* AgCu5 (P4/mmm, tetragonal): DFT-PBEsol density of states N(E) averaged over approximately EF ± 0.2 eV 0.297 states/eV per atom, G_Hill 49.54 GPa, Young's modulus (Voigt–Reuss–Hill average) 134.4 GPa, c11 233.5 GPa, c12 95.83 GPa, c13 144.2 GPa
* ScGa4AlSb6 (P3m1, trigonal): DFT-r2SCAN (remark: without LO-TO splitting) highest Γ-point phonon frequency 321 cm^-1